Within DFT (LDA), tetragonal Sc2RuPt [P4/mmm, No. 123] (+3% biaxial strain parallel to (100)) (remark: doubtful) is found to have a near-Fermi-level density of states (DOS, window half-width ≈ 0.2 eV) of 0.256 states/eV per atom and a mean Fermi velocity ⟨vF⟩ of 4.923 10⁵ m/s. tetragonal ZrZnAg2 [I-4m2, No. 119] was studied in DFT (PBEsol), where its near-Fermi-level density of states (DOS, window half-width ≈ 0.2 eV) equals 0.391 states/eV per atom, its mean Fermi velocity ⟨vF⟩ equals 4.701 10⁵ m/s, its shear modulus (VRH average) equals 35.88 GPa, its E_Hill equals 98.23 GPa, its directionally averaged bare plasma frequency equals 3.824 eV and its mean ρ0 × λ over crystal directions equals 17.27 10⁻¹⁶ Ω m².